When aqueous-phase Si-H bond rupture in the silicon model Si(SiH3)2(OH)-H by H3O⁺-driven acid hydrolysis (3 further explicit waters, etchant at 1 mol/L, direct path with no adduct) is calculated with ωB97M-V/SMD//B3LYP-D4 (remark: this method missed its lab check; probably too high, as the hydronium must stay beside the bond), the Gibbs energy barrier at 25 °C (largest rise from the reactants or any minimum reached first) is 115.4 kJ/mol, the log10 of the Eyring rate per bond in s⁻¹ (25 °C, 1 mol/L of etchant) is -7.4 and the log10 of the second-order Eyring rate constant per bond in L mol⁻¹ s⁻¹ (25 °C, dilute limit) is -7.4. When cleavage of the Si-C bond in Si(OH)3-CF3 by aqueous HF, a cluster model for as-deposited and plasma-treated low-k dielectrics (3 further explicit waters, etchant at 1 mol/L, associative path) is calculated with ωB97M-V/C-PCM//B3LYP-D4 (remark: this method missed its lab check), the Gibbs energy barrier at 25 °C (largest rise from the reactants or any minimum reached first) is 85.9 kJ/mol and the log10 of the Eyring rate per bond in s⁻¹ (25 °C, 1 mol/L of etchant) is -2.3.